CoPd (R-3m), +2.25% uniaxial strain along [0001], other dimensions held | PET-OMat-S (machine-learned potential) | total energy per atom referenced to zero strain: 6.187 meV per atom | applied uniaxial stress (σ > 0 for tension): 6.436 GPa